{"compound": "ZrCa2O3", "space_group": "P63/mmc, No. 194", "method": "r2SCANh", "total magnetic moment per atom [μB/atom]": 0.00}
{"compound": "Mo3W3Ga2Te6", "space_group": "P-6, No. 174", "method": "r2SCAN+rVV10", "total magnetic moment per atom [μB/atom]": 0.00}
{"compound": "AgBaNaSiO4", "space_group": "I-4, No. 82", "method": "r²SCAN", "total magnetic moment per atom [μB/atom]": 0.00}
{"compound": "ordered Ge0.125Si0.875", "space_group": "P-43m, No. 215", "method": "r2SCAN+rVV10", "total magnetic moment per atom [μB/atom]": 0.00}
{"compound": "NbO-type ReN", "method": "r²SCAN", "total magnetic moment per atom [μB/atom]": 0.00}
{"compound": "Pt4RhFe4B", "space_group": "P1, No. 1", "method": "r²SCAN", "total magnetic moment per atom [μB/atom]": 1.36}
{"compound": "Ti3Al7", "space_group": "C2/m", "method": "GGA-PBEsol", "total magnetic moment per atom [μB/atom]": 0.00}
{"compound": "TaAlSrO5", "space_group": "C2/c, No. 15", "method": "r²SCAN", "total magnetic moment per atom [μB/atom]": 0.00}
{"compound": "In2SrSe2", "space_group": "R-3m, No. 166", "method": "r2SCAN+rVV10", "total magnetic moment per atom [μB/atom]": 0.00}
{"compound": "SnMgS2", "space_group": "Pnma, No. 62", "method": "HSE06+D3", "total magnetic moment per atom [μB/atom]": 0.00}
{"compound": "Ru2PdBa3O9", "space_group": "P63/mmc, No. 194", "method": "r²SCAN", "total magnetic moment per atom [μB/atom]": 0.00}
{"compound": "Fe12SbO32P7", "space_group": "P1, No. 1", "method": "r2SCAN+U", "total magnetic moment per atom [μB/atom]": 0.00}